Simulation summary

With PET-OMat-S+D3(BJ) (machine-learned potential), we obtain for Be3CdSeTe3 (space group Amm2) a bulk modulus B0 of 57 GPa. With SevenNet-0 (machine-learned potential), we obtain for ordered Zr0.5Ti1.5Ta (space group P4/mmm) (remark: doubtful: it relaxed to a cell whose proportions differ from the given one's by over 8%) a bulk modulus B0 of 124 GPa. Calculations on ordered Hf0.5Zr0.5Br2.5Cl0.5 (space group Cm) with rVV10 yield a bulk modulus B0 of 18 GPa. Calculations on YCsSe2 (space group P-3m1) with GGA-PBEsol yield a bulk modulus B0 of 38 GPa. With SOGGA, we obtain for PdRuAs (space group F-43m) a bulk modulus B0 of 211 GPa. Calculations on Al7AgLa2 (space group P4mm) with HSE yield a bulk modulus B0 of 77 GPa. Calculations on AuV2 (space group C2/m) with HSE yield a bulk modulus B0 of 181 GPa. Calculations on In5CuY (space group P4/mmm) with GGA-PBEsol yield a bulk modulus B0 of 66 GPa. With PET-OMat-S (machine-learned potential), we obtain for ordered AlAs0.5P0.5 (space group R3m) a bulk modulus B0 of 74 GPa. Calculations on AuK2Br2Cl2 (space group Cmmm) with MACE-MPA-0 (machine-learned potential) yield a bulk modulus B0 of 12 GPa. Calculations on zinc-blende GaSb (space group F-43m) with AFQMC yield a bulk modulus B0 of 71 GPa. As measured, it has a bulk modulus of 56.14 GPa (298 K, isothermal). With PET-OMAD-S (machine-learned potential), we obtain for InGaTe (space group P3m1) a bulk modulus B0 of 34 GPa.